DFT results

| formula | space group | case | functional | net p-electron spin within the atom's projector augmented-wave sphere [electrons] |
|---|---|---|---|---|
| α-quartz SiO2 | P3_221 | P-C pair (P_Si–C_O), charge 0, spin 1/2, about C1 symmetry, nucleus: O with 1 P at 1.58 Å and 1 Si at 1.65 Å, 2.64 Å from the atom with the most spin | DFT-HSE06 | 0.022 |